Calculated properties

trisodium antimonate (P-43n, no. 218), +1% biaxial strain in the (111) plane | PET-OMat-S (machine-learned potential) | strain-induced change in total energy: 0.488 meV per atom | mean in-plane stress (negative in compression): 0.374 GPa